Simulation summary

crystal  space group  case  method  one-dimensional root-mean-square displacement of barium at 298 K from r2SCAN [angstrom]
BaMg2P2  I4/mmm  element: Ba  r2SCAN, harmonic  0.142